DFT results

Task: estimate the r2SCAN result for V_O–2H complex near the interface of a-Al2O3 on a-InGaZn4O7 (depth in a-Al2O3 = 0.1 Å, relative to interface 1) (remark: one site in one model; a nearby site is lower; a lower state of another sort isn't counted; a lower structure may be missing; the passivant doesn't stay bonded at the defect; not checked against measurements).
Answer: binding energy of 2 H atoms relative to separate interstitials 4.5 Å into amorphous Al2O3 (positive if bound), Fermi level at the amorphous InGaZn4O7 valence-band edge -1.87 eV and binding energy relative to 2 separated H interstitials 4.5 Å deep in amorphous Al2O3 (positive for binding), with the Fermi level at the a-InGaZn4O7 midgap -1.87 eV

Task: estimate the HSE06 result for substitutional La on the Zr site in monoclinic zirconium(IV) oxide (space group P21/c) (charge +2, spin 3/2, about C1 symmetry, nucleus: Zr with 7 O at 2.01 to 2.35 Å, 6.66 Å from the atom with the most spin) (remark: a lower, rearranged state exists).
Answer: CQ(⁹¹Zr) -43.7 MHz, electric field gradient asymmetry parameter 0.16, net spin within the atom's Voronoi cell -0.015 electrons, Ns↑ − Ns↓ in the atom's PAW sphere -0.003 electrons and d-orbital spin population in the atom's PAW sphere -0.012 electrons

Task: estimate the rev-vdW-DF2 result for substitutional S at a lattice site 0.7 Å below the stepped Rh(211) surface (sulfur relaxes away from the ideal site) (remark: this method missed its lab check on pure metals; metastable, as a structure with a displaced host atom lies over 1 eV lower).
Answer: substitution energy of S for Rh (S referenced to gas-phase H2S minus H2, Rh to solid Rh) -0.92 eV

Q: What does r2SCAN-D4//ωB97X-D3(BJ) give for the electron-impact fragmentation of PtI3 gas into the cation PtI2⁺ and the atomic anion I⁻ (remark: not checked against measurements)?
A: The thermochemical reaction threshold ΔE(0 K) is 7.74 eV.

Q: What does r2SCAN give for interstitial H in 2H-WS2 (space group P63/mmc) (2H polytype, at the measured lattice, charge -1, Cs symmetry, local vibrational mode: the 3rd highest of 4, a bend or wag of H across its bond to S)?
A: The deuterium isotopic shift Δν in the harmonic approximation (D substituted for the defect H) is -196.3 cm^-1, the ratio of harmonic wavenumbers before and after replacing the H atom in the defect with deuterium is 1.386 and the isotopic shift of the harmonic frequency on replacing ³²S with ³⁴S at one site 1.48 Å from the H atom of the defect is -0.5 cm^-1.

Task: estimate the ωB97M-V/SMD//B3LYP-D4 with 12 explicit outer waters and a learned potential's vibrations result for the aqueous-phase transformation of octahedral [TiF(OH)4(H2O)]⁻ (S = 0) into trigonal bipyramidal [TiF(OH)4]⁻ (S = 0) (reaction balanced with liquid water) (remark: not checked against measurements; unsure by about 10 kJ/mol).
Answer: standard Gibbs energy change (ΔG°, 25 °C) 9.0 kJ mol⁻¹

Task: estimate the r2SCAN + Boltzmann transport with a constant mean free path result for Ni2Zn3Si (space group Fd-3m) (r2SCAN lattice parameters and atomic positions) (remark: this method missed its lab check).
Answer: apparent charge-carrier density from the modulus of the mean Hall constant at 295 K 2.86 ×10²² cm⁻³ and 295 K Hall mobility per nm of MFP 1.70 cm²/Vs

Task: estimate the r2SCAN+SOC result for body-centered cubic elemental lithium (remark: not checked against measurements).
Answer: ballistic conductance per unit area across the (001) plane 0.775 ×10¹⁵ S/m², ballistic conductance per unit area across the (110) plane 0.770 ×10¹⁵ S/m², ballistic conductance per unit area across the (111) plane 0.793 ×10¹⁵ S/m² and ballistic conductance per area, mean over all planes 0.777 ×10¹⁵ S/m²

Task: estimate the r2SCAN+rVV10 result for wurtzite-type GaN with calcium substituted on 4.17% and silicon on 4.17% of the cation sites (no applied stress, one SQS realization with cell contents Ga44Ca2Si2N48).
Answer: crystal density 5.871 g/cm³, effective polar phonon frequency for E ⊥ c 551 cm^-1 and effective polar phonon frequency for E ∥ c 529 cm^-1

Task: estimate the r2SCAN+rVV10 result for a Si atom (in a molecule with no bond to the surface; bonded to N and 3 C; one of 2 alike) of intact adsorbed SiMe3(NHSiMe3) on amorphous SiO2 with 4.1 OH per nm² (coverage 0.69 per nm²) (remark: one small patch, and a learned potential made the glass; the surface is metastable, as it has a lower form).
Answer: bonded Si–N distance 1.77 Å, shortest Si–C bond 1.86 Å, largest bond length d(Si–C) 1.87 Å and z coordinate relative to the highest non-hydrogen atom of the slab without adsorbate 0.7 Å

Q: What does LAK on r2SCAN geometries give for a Ga atom (bonded to 4 O at 1.83 to 1.90 Å) in a-In-Ga-O (cation ratio In:Ga = 3:1) (pristine, quenched model 1) (remark: such values missed their lab check; a learned potential made the glass)?
A: The ⁷¹Ga C_Q is 35.2 MHz.

Task: estimate the r2SCAN result for polar orthorhombic (Pca21) Hf0.5Zr0.5O2 with Cd on 3.12% of the cation sites and compensating vacancies on 1.56% of the O sites (stress-free, one quasi-random Zr16Hf15CdO63 cell, uniform polarization reversal with the polar and spacer layers swapping roles) (remark: not checked against measurements).
Answer: energy of the switched state relative to the initial state, with the dopant sites unchanged 13.9 meV per formula unit and spontaneous polarization Ps (half the switched charge along c) 48.6 μC cm⁻²

Task: estimate the r2SCAN+rVV10 result for a free-standing (100) film of 8 cation layers cut from tetragonal (P42/nmc) HfO2 (indexed on a 3.6 × 3.6 × 5.2 Å cell, with 3 NH3 taken up on each face per 37 Å² cell) (remark: not checked against measurements; some molecules are loosely bound and turn easily; sensitive to the arrangement of H).
Answer: mean metal–ligand bond distance ⟨d⟩ in metal layer 7 numbered from the termination with the higher vacuum level 2.153 Å and mean metal–ligand bond distance ⟨d⟩ in metal layer 8 numbered from the termination with the higher vacuum level 2.120 Å

Q: What does r2SCAN with HSE06 band edges give for substitutional C on the O site in corundum-type gallium sesquioxide (remark: a further charge may be stable)?
A: The maximum stable charge state, q_max is 4 e and the minimum stable charge q_min is -2 e.

Q: What does harmonic transition-state theory on optB88-vdW//rev-vdW-DF2 give for the surface reaction CHC(CF3)O_ads → CC(CF3)O_ads + H_ads on single-crystal Ir(111) (remark: the same calculation in rev-vdW-DF2 missed its lab check on barriers)?
A: The lg(k_fwd/s⁻¹) at 200 °C is 7.1, the lg(k_fwd/s⁻¹) at 300 °C is 8.2, the lg(k_fwd/s⁻¹) at 400 °C is 8.9 and the log₁₀(k_−1/s⁻¹), reverse step, per site with θ = 1 for each reacting adsorbate, T = 300 °C is 8.5.

Task: estimate the LDA result for anatase-structured TiO2 ((001) film clamped to the lattice of CaRuO3, space group I41/amd, the ideal anatase cell's axes a ≤ b) (remark: the same calculation in PBEsol on the r2SCAN+rVV10 structure missed its lab check).
Answer: optical dielectric constant along the a axis 6.92, electronic dielectric constant ε∞ along b 6.92 and ε∞ along c 6.34

Task: estimate the LAK on r2SCAN geometries result for an O atom (bonded to 1 In, 1 Ga and 2 Zn; 3.35 Å from the defect) at an O vacancy (charge 0; the missing O was bonded to 2 In and 1 Zn; nearest metals In at 1.8 Å, Zn at 2.2 Å, In at 2.5 Å, Ga at 3.3 Å and In at 3.6 Å) in InGaZnO4 in a low-density amorphous state at 4.75 g/cm³ (remark: such values missed their lab check; a learned potential made the glass; includes a lasting rearrangement of the glass).
Answer: ¹⁷O quadrupolar coupling constant C_Q 2.09 MHz

Task: estimate the a collision-limit estimate on ωB97M-V//PBE0-D3(BJ) result for the gas-phase reaction YCl2(OH) → YCl2 + OH (remark: not checked against measurements).
Answer: common logarithm of an upper bound on the high-pressure-limit rate constant in s⁻¹ at 200 °C -42.7, common logarithm of an upper bound on the high-pressure-limit rate constant in s⁻¹ at 300 °C -32.2 and common logarithm of an upper bound on the high-pressure-limit rate constant in s⁻¹ at 400 °C -24.9

Q: What does optB88-vdW//rev-vdW-DF2 give for an adlayer of atomic Sc on Sc/Si-terminated ScSi(010) (axes c < a < b) (1.16 nm² of surface per periodic cell) (remark: not checked against measurements; lies above a mixture of thinner and denser layers in rev-vdW-DF2; the program warned about an electronic state)?
A: The ΔEf per adsorbate at 5.2 nm^-2 vs. Sc(s), mean is 0.45 eV and the ΔEf per adsorbate at 7.7 nm^-2 vs. Sc(s), mean is 0.29 eV.

Task: estimate the LAK result for an O vacancy in a stack of orthorhombic Hf0.5Zr0.5O2 between TiN(111) electrodes with 5.6 more O per nm² (4.0 Å from the electrode's outer plane at interface 2, in the orthorhombic Hf0.5Zr0.5O2, at a site bonded to 2 Hf + 2 Zr, 6.3×10¹³ per cm²) (remark: one site in one model).
Answer: Bader electrons gained by the electrode from the defect -0.02

Task: estimate the r2SCAN+rVV10 result for the reaction PhSH → S* + C6H5* + H* (in which further bonds part too; PhSH = benzenethiol) on bare W(110) (1.13 nm² cell) (remark: not checked against measurements; other bonds change too).
Answer: energy of the adsorbed products relative to the separated reactants -6.90 eV

Q: What does r2SCAN give for an O atom (bonded to 3 Ga; 2.76 Å from the defect) at interstitial H (charge -1; as a hydroxyl; nearest metals Ga at 2.5 Å, In at 2.5 Å, Ga at 2.5 Å, Ga at 2.8 Å and In at 2.9 Å) in a-In-Ga-O (cation ratio In:Ga = 1:5) (remark: not checked against measurements; a learned potential made the glass; metals trap two of the electrons, and in HSE06 such forms are almost never as stable as charge +1; without the cell's charged background, about 0.2 eV higher per unit of positive charge; with the core hole its sign may differ)?
A: The initial-state O 1s core-level shift (CLS) from the mean O binding energy in the defect-free film is -0.18 eV and the O 1s binding energy shift without final-state effects, relative to the same atom in the absence of the defect is 0.32 eV.

Q: What does PBEsol (partly with r2SCAN force constants) + T-matrix and Boltzmann transport give for Hf at a substitutional site in diamond (carbon) (neutral defects at 1e20 cm⁻³) (remark: the same calculation in r2SCAN missed its lab check; from a small supercell, whose images affect the defect strongly)?
A: The lattice thermal conductivity κL at room temperature in the mass-only approximation for defect scattering is 496 W/(m K) and the phonon thermal conductivity at room temperature with defect-induced force-constant changes but no mass difference is 743 W/(m K).

Q: What does HISS give for Ga at a substitutional site adjacent to Pt at a substitutional site in c-elemental silicon (net spin moment: 0 μB for charge +1, 1 μB for charge 0) (remark: such barriers missed their lab check, and real ones can be far lower)?
A: The electron capture barrier from Marcus theory (initial charge state +1) is 0.79 eV and the Marcus barrier height for hole trapping at the defect with charge 0 is 0.19 eV.